First-principles data

crystal	space group	system	method	remark	result
2H-aluminum nitride	-	vacancy–carbon defect pair (V_Al–C_N), M_tot = 0 μ_B at q = -2, M_tot = 1 μ_B at q = -3, metastable state at q = -2	r2SCAN	the pair isn't bound at some charges; such barriers missed their lab check, and real ones can be far lower	height of the crossing point above the initial-state minimum in the configuration coordinate diagram, electron capture at q = -2 1.45 eV; electron capture barrier from Marcus theory (initial charge state -2) 1.52 eV; Marcus barrier height for hole trapping at the defect with charge -3 1.90 eV
an O vacancy near the interface of orthorhombic HfO2(100) on amorphous SiO2	-	0.3 Å into the orthorhombic HfO2 from interface 2, at a site bonded to 2 Hf + 1 Si	HSE06	one site in one model	net magnetic moment (spin only) in charge state 0 0.00 μB; shortest Si-Hf distance across the vacancy in charge state 0 2.97 Å
the first transition state in the aqueous cleavage of the Si-C bond of Si(OH)2-CH2 in the ring Si(OH)2CH2(SiH2CH2) (a cluster model of SiC or SiCO) by F⁻	-	3 further explicit waters, etchant at 1 mol/L, associative path; at this point: Si-F forms	ωB97M-V/SMD//B3LYP-D4	-	Si(central)–C(leaving) Wiberg index 0.74; intrinsic atomic orbital (IAO) charge on the Si center 1.70 e; partial charge on the leaving carbon from intrinsic atomic orbital analysis -1.12 e; Si-F Wiberg bond order (forming bond) 0.22
amorphous In-Zn mixed oxide with a molar In-to-Zn ratio of 1:3	-	Zn atom (bonded to 5 O; to 4 O without the defect; 2.19 Å from the defect) at an O vacancy (charge +2; the missing O was bonded to 1 In and 2 Zn; nearest metals Zn at 2.2 Å, In at 2.2 Å, Zn at 2.2 Å, Zn at 2.5 Å and Zn at 2.8 Å)	LAK on r2SCAN geometries	such values missed their lab check; a learned potential made the glass	electric quadrupole interaction constant C_Q(⁶⁷Zn) 28.5 MHz
interstitial H in amorphous In-Sn oxide (In:Sn = 5:1)	-	155-atom sample no. 4	HSE06 (relaxed in HSE06) + transition-state theory with r2SCAN prefactors	a learned potential made the glass; the activation energy is too high, to judge by measurements on In-Ga-Zn oxides	E_a from an Arrhenius fit of the defect diffusivity over 100–400 °C, charge state +1 1.44 eV; log D_0 (base 10, D_0 in cm²/s) from the Arrhenius relation D = D_0 exp(-E_a/kT), q = +1, 100 to 400 °C -1.4
amorphous In-Zn mixed oxide with a molar In-to-Zn ratio of 1:2	-	O atom (bonded to 1 In and 3 Zn; 2.71 Å from the defect) at interstitial H (charge +1; as a hydroxyl; nearest metals Zn at 2.5 Å, In at 2.6 Å, Zn at 2.6 Å, Zn at 2.6 Å and In at 3.0 Å)	HSE06 on r2SCAN geometries	such values missed their lab check; a learned potential made the glass; includes a lasting rearrangement of the glass	NQCC C_Q for ¹⁷O 3.32 MHz
bare Pt(111)	-	surface Pt atom (bonded to 2 H and 9 Pt; 0.1 Å above the adsorbate-free surface's top heavy atom) beside the adsorbed product of the step H2 → H* + H* (H2 dissociates at a bond to H), coverage 0.94 per nm²	r2SCAN on r2SCAN+rVV10 geometries	the program warned about the relaxation's electronic state; the product may have lower forms	Bader effective charge of platinum in the ground state 0.00 e; q_Bader(Pt) with the core hole (hole charge included) 0.07 e
amorphous In-Ga-Zn-O (In:Ga:Zn = 1:3:6)	-	O atom (bonded to 1 Ga and 2 Zn; 3.86 Å from the defect) at interstitial H (charge +1; as a hydroxyl; nearest metals Zn at 2.4 Å, Zn at 2.4 Å, Zn at 2.5 Å, Ga at 2.6 Å and Zn at 2.6 Å)	r2SCAN	not checked against measurements; a learned potential made the glass; without the cell's charged background, about 0.2 eV higher per unit of positive charge; with the core hole its sign may differ	initial-state contribution to the O 1s binding energy shift from the average over O atoms in the defect-free film -0.41 eV; initial-state oxygen 1s core-electron binding energy minus that of the same atom without the defect -0.14 eV
Co on Mo(110)-supported pseudomorphic bilayer W (one adatom)	-	-	r2SCAN+rVV10	this method missed its lab check on metal adatoms; functionals disagree on its spin; the added element's arrangement is assumed	adsorption energy relative to the free atom (negative = bound) -4.505 eV
amorphous In-Ga-Zn oxide (In:Ga:Zn = 2:3:1)	-	In atom (bonded to 6 O; 2.77 Å from the defect) at an O vacancy with one H 4.2 Å away (charge -1; as H on metal; the missing O was bonded to 2 In and 2 Ga; the metals nearest to the vacant site are In at 1.6 Å, Zn at 1.8 Å, Ga at 1.9 Å, Ga at 3.1 Å and Ga at 3.6 Å)	HSE06 on r2SCAN geometries	such values missed their lab check, which had only other elements; a learned potential made the glass; it may ionize in a larger cell; metals trap two of the electrons, and in HSE06 such forms are almost never as stable as charge +1	¹¹⁵In C_Q 190 MHz
beta-silicon nitride	-	hafnium–carbon defect pair (Hf_Si–C_Si), total magnetic moment 0 μB for q = 0 and 1 μB for q = -1	r2SCAN	such energies were too low in their lab check	vertical transition energy for radiative electron capture, initial charge state 0 1.41 eV; vertical defect-to-conduction-band transition energy, initial charge -1 3.17 eV; vertical emission energy for recombination of a valence band hole with the defect in charge state -1 1.82 eV; Franck-Condon photoionization energy for hole release from charge 0 3.58 eV
the gas-phase protolysis Ta(CH3O)5 + HI → Ta(CH3O)4I + CH3OH	-	-	transition-state theory with Eckart tunneling on PW6B95-D3(BJ)//ωB97X-D3(BJ)	the same calculation in ωB97M-V missed its lab check on rates; a lower saddle may exist; overstated, as the saddle lies below the reactants	log10 of the bimolecular rate constant in cm³/(molecule·s) at 100 °C (high-pressure limit) -11.9; log10 of the bimolecular rate constant in cm³/(molecule·s) at 200 °C (high-pressure limit) -12.4; log10 of the bimolecular rate constant in cm³/(molecule·s) at 300 °C (high-pressure limit) -12.7; log10 of the bimolecular rate constant in cm³/(molecule·s) at 400 °C (high-pressure limit) -12.9
vapor-phase conversion of NbCl5 and GeH4 into NbHCl4 and GeH3Cl by exchange of ligands	-	-	ωB97X-D3(BJ)	-	Δ_rS(298 K, 1 bar) 28.6 J/(mol K); zero-point energy correction to the reaction enthalpy 3.5 kJ mol⁻¹
BeTe	F-43m	in tension along [100], other stresses relaxed	RPBE	-	true tensile stress σ at ε = 1% 0.74 GPa; true tensile stress σ at ε = 2.5% 1.89 GPa; true tensile stress σ at ε = 5% 3.82 GPa; true tensile stress σ at ε = 7.5% 5.76 GPa; true tensile stress σ at ε = 10% 7.67 GPa; true tensile stress σ at ε = 12.5% 9.52 GPa
amorphous In-Ga-Zn-O (In:Ga:Zn = 3:1:2)	-	O atom (bonded to 1 In and 2 Ga; 2.75 Å from the defect) at an O vacancy holding two H (charge 0; as two H on metals; the missing O was bonded to 4 In; nearest metals In at 2.1 Å, In at 2.2 Å, In at 2.5 Å, In at 2.5 Å and Ga at 3.6 Å)	r2SCAN	not checked against measurements; a learned potential made the glass; with the core hole its sign may differ	initial-state contribution to the O 1s binding energy shift from the average over O atoms in the defect-free film 0.48 eV; initial-state oxygen 1s core-electron binding energy minus that of the same atom without the defect 0.36 eV
4H-silicon carbide	-	oxygen–scandium defect pair (O_i–Sc_Si), 4H polytype, charge -1, Cs symmetry, atom: the defect's O, with 1 C, 1 Si and 1 Sc as neighbours	r2SCAN	-	ω_E (stiffest axis, all other atoms clamped) 1020 cm-1; Einstein wavenumber along the intermediate principal axis (all other atoms fixed) 561 cm-1; Einstein wavenumber along the softest principal axis (all other atoms fixed) 226 cm-1